Computed values

Hf3Te2 [I4/mmm], scheme: MBD-FI, parts: layers by HSE06+MBD-FI (on r2SCAN+D4's structures) → HSE06+MBD-FI exfoliation energy 31.4 meV Å⁻²
In3GaSb4 [I-42m] by r2SCAN+rVV10 (remark: without spin-orbit coupling) → calculated VBM–CBM gap 0.16 eV
Cd3BeS4 [Pmn21] by r2SCAN+rVV10 → theoretical density 4.52 g/cm3, formation energy ΔE_cp relative to the most competing phases 19 meV per atom, cohesive energy E_c 3.39 eV atom⁻¹
perovskite TmVO3(121) slab by r²SCAN → r2SCAN-calculated chlorine adsorption energy ΔE_Cl -2.16 eV
Fe5Co6Al [Immm] by r²SCAN → formation enthalpy -0.28 eV atom⁻¹
n = 3 Ruddlesden–Popper Sr4Ti3O10 by r2SCAN+rVV10 → formation enthalpy -3.48 eV atom⁻¹
RbLiCl2 [Cmcm] by r²SCAN → high-frequency dielectric constant ε_∞ (r2SCAN) 2.38
MgSeO4 [Cmcm] by HSE → calculated VBM–CBM gap 5.31 eV
AgCd2InS4 [Pmn21] by G₀W₀@r2SCAN (with r2SCAN's spin-orbit coupling added) → calculated minimum direct band gap (G0W0+SOC) 1.97 eV, calculated G0W0+SOC direct–fundamental gap difference 0.00 eV
rhombohedral C60 polymer (C), Sn_C defect by the study of a defect (r2SCAN+rVV10, along one configuration coordinate) → FWHM of the defect emission band at 300 K 0.24 eV, defect electron-phonon coupling strength (Huang-Rhys S) 1.9
TbMoO4Cl [C2/m] by r2SCAN (on a learned potential's structures, which DFT didn't relax again where its forces were small, with any size correction from that potential's own relaxations) → interstitial H migration barrier along the lowest-energy path 0.421 eV
Ba4ZnO(100) slab [Cmcm] by r²SCAN → work function Φ 2.26 eV
Mg5CdS6 [C2/m] by r²SCAN → net magnetization 0.00 μB/atom
Ti5Ru6Al(011) slab [Immm] by r²SCAN → E_surf 2.94 J/m2
Li3Al2(01-18) slab [R-3m] by r²SCAN → E_surf 0.82 J/m2
parkerite-type Ni3Bi2Se2 by r2SCAN+rVV10 → theoretical density 9.34 g/cm3, formation energy ΔE_cp relative to the most competing phases -13 meV per atom, cohesive energy E_c 3.85 eV atom⁻¹, DOS at E_F 0.31 per eV per atom; vs experimental value: density = 9.21 g/cm³ (Bi2Ni3S2 type (parkerite), single crystal, X-ray density, X-ray diffraction)